| Crystal | Symmetry | System | Functional | Remark | Result |
|---|---|---|---|---|---|
| rhombohedral Mo1 Ta6 | R-3m | W_Ta center (next to 3 Mo and 11 Ta), site fraction 1/24 | r²SCAN | - | density of states N(E) averaged over approximately EF ± 0.4 eV 1.074 states/eV per atom |
| hcp Co | P63/mmc | Ga_Co center, site fraction 1/36 | r2SCAN+rVV10 | doubtful | total magnetic moment per cell 60.24 μ_B |